Within r2SCAN+D3(BJ)-ATM, bismuth at the tellurium position in SbTeBr in C2/m (on 1 of 12 sublattice sites) (remark: doubtful: the moment doesn't fit the electron count, so bands are partly filled on this k-mesh) is found to have a computed largest energy gap near the Fermi level of 0.741 eV and a computed electronic gap between occupied and empty levels of 0.000 eV.